DFT results

Compound  Symmetry  Functional  Volume [Å³/atom]
RhS3Sb  P2_1/m  PET-MAD-S 1.6+D3(BJ) (machine-learned potential)  20